Q: What does RPBE give for NH2/Nb(110), clean surface (not dissociated, surface concentration 0.81E14 cm-2)?
A: The shortest bond from adsorbate N to surface Nb is 2.27 Å.